With LAK on r2SCAN geometries, we obtain for a Ga atom (bonded to 4 O; 3.54 Å from the defect) at an O vacancy holding one H (charge -1; as H on metal; the missing O was bonded to 1 In, 1 Ga and 2 Zn; nearest metals Zn at 1.8 Å, In at 2.0 Å, Ga at 2.2 Å, Zn at 2.3 Å and In at 3.4 Å) in amorphous InGaZnO4 quenched at 270 K/ps (remark: such values missed their lab check; a learned potential made the glass; it may ionize in a larger cell; metals trap two of the electrons, and in HSE06 such forms are almost never as stable as charge +1; includes a lasting rearrangement of the glass) a quadrupole coupling C_Q of ⁷¹Ga of -23.0 MHz.

Calculations on a Ga atom (bonded to 4 O; 3.77 Å from the defect) at an O vacancy holding one H (charge -1; as H on metal; the missing O was bonded to 2 In and 1 Ga; nearest metals In at 1.9 Å, Ga at 2.1 Å, In at 2.3 Å, Zn at 2.7 Å and Zn at 3.2 Å) in a-In–Ga–Zn–O with cation ratio In:Ga:Zn = 2:1:1 with HSE06 on r2SCAN geometries (remark: such values missed their lab check; a learned potential made the glass; it may ionize in a larger cell; metals trap two of the electrons, and in HSE06 such forms are almost never as stable as charge +1) yield a quadrupole coupling C_Q of ⁷¹Ga of -5.4 MHz.